Calculated properties

Crystal  Case  Method  Remark  ΔE_B(Ga 1s, initial state) with respect to the pristine-film Ga average [eV]  Initial-state chemical shift of the Ga 1s XPS binding energy from the same atom's defect-free value [eV]
low-density non-crystalline InGaZnO₄ (mass density 5.24 g/cm³)  Ga atom (with a share of the trapped electrons; neighbours O at 1.90, 1.92 and 1.95 Å; nearest metal Zn at 2.55 Å; 1.58 Å from the defect) at an O vacancy (charge 0; the missing O was bonded to 1 Ga and 2 Zn; nearest metals Ga at 1.6 Å, Zn at 1.7 Å, Zn at 2.1 Å, Zn at 2.9 Å and Ga at 3.0 Å)  r²SCAN  not checked against measurements; a learned potential made the glass; includes a lasting rearrangement of the glass; with the core hole its sign may differ  -0.01  0.08